DFT results

Formula; Method; Remark; Migration energy of the Ti–vacancy pair on Al sites along [-111] [eV]; Migration energy of the Ti–vacancy pair on Al sites along [1-45] [eV]
Ti solute diffusion along the fcc-Al Σ7 (321)/[-111] symmetric tilt GB; RPBE; "the same calculation in r2SCAN missed its lab check; metastable, as the host can rebuild around the defect"; 1.03; 1.03